{"formula": "acetylacetone (enol) adsorbed on fluorinated α-Al2O3(1-102), with 8.2 terminal F and 8.2 bridging F per nm²", "case": "coverage 0.82 per nm², intact", "xc": "r2SCAN+rVV10", "remark": "the surface is metastable, as it has a lower form; a bond of the surface opens", "sum of the net atomic Bader charges over the adsorbate [e]": 0.06, "change in vacuum level on adsorption [eV]": -2.88}
{"formula": "oxygen vacancy with F added, close to the interface between SiO₂ and Si(001) (model 3)", "case": "1.8 Å from interface 1 on the amorphous SiO₂ side", "xc": "HISS", "remark": "one site in one model; shallow levels aren't counted; its depth differs with its charge", "equilibrium charge state at E_F = E_VBM of Si [e]": 1, "stable charge state at the Si CBM [e]": 0.00}
{"formula": "aqueous Si–Si bond cleavage in SiH(OH)₂-SiH₃ (a cluster model of silicon) by H2O with the assistance of NH₃", "case": "3 extra explicit H2O, [etchant] = 1 M, associative pathway", "xc": "ωB97M-V/SMD//B3LYP-D4", "remark": "this method missed its lab check", "electronic energy change on forming the reactant complex from the isolated reactants [kJ mol⁻¹]": -44.8, "electronic energy of the first saddle point (Si–O bond formation) measured from the separated reactants [kJ mol⁻¹]": -9.4, "electronic energy of intermediate 1 (adduct) referenced to the infinitely separated reactants [kJ mol⁻¹]": -15.3, "TS2 electronic energy (H transfer, vs. free reactants) [kJ mol⁻¹]": -7.9, "electronic energy of the second intermediate (adduct) relative to the isolated reactants [kJ mol⁻¹]": -32.4, "electronic energy of the third transition state relative to the separated reactants (Si-Si breaks) [kJ/mol]": -21.2}
{"formula": "amorphous In-Ga mixed oxide with a molar In-to-Ga ratio of 2:1", "case": "O atom (bonded to 1 In and 3 Ga; 3.34 Å from the defect) at an O vacancy (charge +2; the missing O was bonded to 3 In; nearest metals In at 1.8 Å, In at 2.1 Å, In at 2.5 Å, In at 3.3 Å and Ga at 3.3 Å)", "xc": "r2SCAN", "remark": "such values missed their lab check; a learned potential made the glass; includes a lasting rearrangement of the glass", "¹⁷O QCC (C_Q) [MHz]": 2.51, "asymmetry parameter η of the electric field gradient tensor": 0.63}
{"formula": "ZrCp(NMe2)3 adsorbed on Ge(100)-(2×1), with one OH and one H on each dimer, and every OH on the same side of the row", "case": "coverage 0.78 per nm², reacted: ZrC11H25N3O (with H2O from the surface, on Ge)", "xc": "r2SCAN+rVV10", "remark": "not checked against measurements; other products may be lower", "energy of reactive adsorption from the gas phase, negative for exothermic adsorption [eV]": -2.14}
{"formula": "uncovered (0001) face of ruthenium", "case": "band of the bend of NH bonded to three Ru (mixed with the in-plane vibration of H bonded to three Ru; 2 modes per cell) at the reacting site after the step NH2* → NH* + H* (earlier: NH2 is adsorbed alone), cell area 1.0 nm²", "xc": "r2SCAN+rVV10", "remark": "the product may have lower forms", "contrib. of named motion to band [%]": 66}
{"formula": "hydroxylated MgO(111) with 13.1 bridging OH groups per nm²", "case": "band of the C-H stretch of CH3 bonded to N (mixed with the antisymmetric C-H stretch of CH3 bonded to N; the 2nd highest in wavenumber of 3 such; 5 modes per cell) at the reacting site after the step O-H* + Hf(NMe2)4 → O-Hf(NMe2)3* + HNMe2, cell area 0.9 nm²", "xc": "rev-vdW-DF2", "remark": "such values missed their lab check in r2SCAN+rVV10; the product may have lower forms", "intensity-weighted band center in the harmonic approximation [cm⁻¹]": 2853}
{"formula": "α-cristobalite SiO₂(101) with a single-silanol density of 4.9 nm⁻²", "case": "band of the O-H stretch of weakly hydrogen-bonded OH bonded to Si (the higher in wavenumber of 2 such; one mode per cell) at the reacting site after the step La-O-H* + HfCl4 → La-O-HfCl3* + HCl (earlier: LaCp3 binds at O-H and loses Cp as CpH, then H2O replaces the grafted group's Cp with OH, releasing CpH (twice)), cell area 1.6 nm²", "xc": "r2SCAN+rVV10", "remark": "such values missed their lab check in r2SCAN+rVV10; the product may have lower forms", "wave number (harmonic) [cm⁻¹]": 3727, "harmonic band position after H → D exchange [cm⁻¹]": 2715}
{"formula": "amorphous In-Ga-Zn oxide (In:Ga:Zn = 2:3:1)", "case": "In atom (with a share of the trapped electrons; neighbours O at 2.18, 2.25, 2.25, 2.37 and 2.42 Å; nearest metal Ga at 2.65 Å; 5.7 Å from the defect) at interstitial H (charge -1; as a hydroxyl; nearest metals Ga at 2.3 Å, Ga at 2.4 Å, In at 2.7 Å, In at 2.8 Å and In at 3.0 Å)", "xc": "r2SCAN ΔSCF", "remark": "not checked against measurements; a learned potential made the glass; metals trap two of the electrons, and in HSE06 such forms are almost never as stable as charge +1; includes a lasting rearrangement of the glass; without the cell's charged background, about 0.2 eV higher per unit of positive charge", "In 3d core-level binding energy shift relative to the In average in the defect-free film [eV]": -0.02}
{"formula": "interstitial H near the interface of HfO2/SiO2 on Si(001) (model 2)", "case": "0.6 Å into the Si from interface 4, the lower (001) face of Si against SiO2, bonded to 1 O at charge +1, bonded to 1 Hf + 1 Si at charge -1", "xc": "r2SCAN", "remark": "one site in one model; shallow levels aren't counted; its depth differs with its charge", "equilibrium charge state at E_F = E_VBM of Si [e]": 1, "stable charge state at the Si CBM [e]": -1}
{"formula": "Cu", "sg": "Fm-3m", "case": "Au impurity on the (100) surface, stepped (9 -1 1) surface without reconstruction, 11.4 Å terraces, steps parallel to [011], one first-layer Cu at the bottom of the step replaced by Au every 7.6 Å along the step", "xc": "PBEsol", "height relative to the unrelaxed step edge [angstrom]": -1.53, "lateral offset from the unrelaxed step edge toward the lower terrace [angstrom]": 1.42, "shortest gold-copper distance [angstrom]": 2.53}
{"formula": "gas-phase ion-pair formation e⁻ + TiCl3(NMe2) → TiCl3⁻ + NMe2⁺ (rearranged) + e⁻", "xc": "r2SCAN-D4//ωB97X-D3(BJ)", "remark": "not checked against measurements", "thermochemical onset at 0 K [eV]": 7.34}